Calculated properties

With DFT (r2SCAN), we obtain for TiMnIr8 (P4/m) a density of states within about 0.4 eV of the Fermi level of 0.692 states/eV per atom, a spin polarisation near the Fermi level of 12.84 %, a highest zone-centre vibration of the computed cell of 254.6 cm⁻¹, a largest spin moment on one atom of 3.667 μB and an energy of mixing from MnIr4 and TiIr4 in the I4/m structure of -12.76 meV/atom.
Calculations on trigonal Cs1 H6 In1 Ru1 (#149) with RPA@r2SCAN (remark: doubtful: it includes the strain energy of another functional's geometry) yield a formation energy of -0.1 eV/atom.